DFT results

r2SCAN+rVV10 gives Ti2WO7 in P21 an E_f of -2.9 eV/atom.

r2SCAN+rVV10 gives Cu4Bi2O in P21 an E_f of -0.2 eV/atom.

r2SCAN gives ZrNbAl in Cmmm an E_f of -0.3 eV/atom.

r2SCAN predicts that UCo2B in Cmcm has an E_f of -0.1 eV/atom.

r2SCAN predicts that Lu2RuO5 in Cm has an E_f of -2.8 eV/atom.

r2SCAN+rVV10 predicts that Sr3PtTe4 in C2/m has an E_f of -1.6 eV/atom.

r2SCAN+rVV10 predicts that Bi2VTe5 in C2/m has an E_f of -0.3 eV/atom.

r2SCAN+rVV10 predicts that MgGe2Bi2 in P3m1 has an E_f of 0.0 eV/atom.

r2SCAN+rVV10 gives Sn2SiO4 in R-3 an E_f of -2.0 eV/atom.

r2SCAN+U predicts that SrLa2MnO6 in Cmcm has an E_f of -3.1 eV/atom.

r2SCAN gives InRuO4 in Pnc2 an E_f of -1.4 eV/atom.

r2SCAN+rVV10 gives Cr2IrSe5 in P21/m an E_f of -0.7 eV/atom.

r2SCAN predicts that Fe3CoB3 in Pnma has an E_f of -0.2 eV/atom.

r2SCAN+rVV10 gives ZnSnSiO5 in P21/c an E_f of -2.3 eV/atom.

r2SCAN+U predicts that Sr2Ti2AsF5 in P2/c has an E_f of -3.1 eV/atom.

r2SCAN predicts that Cu3Si3B2 in P-1 has an E_f of 0.1 eV/atom.

r2SCAN gives Mn2Co4B3 in Pmma an E_f of -0.3 eV/atom.

r2SCAN+U gives NiSi2O5 in P2/c an E_f of -2.6 eV/atom.

r2SCAN+rVV10 predicts that Y2PtP2S in Immm (spin-paired calculation) has an E_f of -1.4 eV/atom.

r2SCAN+rVV10 gives IrSb2O5 in C2/c an E_f of -1.2 eV/atom.

r2SCAN predicts that WMo2N in C2/m has an E_f of -0.2 eV/atom.

r2SCAN predicts that Sc3ZrN in Pm-3m has an E_f of -0.7 eV/atom.

r2SCAN+U+rVV10 predicts that CuSiO3 in Pmma has an E_f of -2.1 eV/atom.

r2SCAN gives TiCu3Si3 in Amm2 an E_f of -0.3 eV/atom.

r2SCAN+rVV10 gives Hf2SnO6 in P21/c an E_f of -3.2 eV/atom.

PBEsol gives MnCo3 in P63/mmc an E_f of 0.0 eV/atom.

r2SCAN+rVV10 gives BiPtTiO6 in C2 an E_f of -1.7 eV/atom.

r2SCAN predicts that Ag2ZnRuO4 in C2/c has an E_f of -0.9 eV/atom.

r2SCAN gives Mn4Zn5Ga in P4/m an E_f of -0.1 eV/atom.

r2SCAN gives AgAlTe2 in Pmc21 an E_f of -0.4 eV/atom.

r2SCAN gives In2WN4 in Fd-3m (spin-paired calculation) an E_f of -0.2 eV/atom.

r2SCAN gives Sr3VSb3 in P21/c an E_f of -0.9 eV/atom.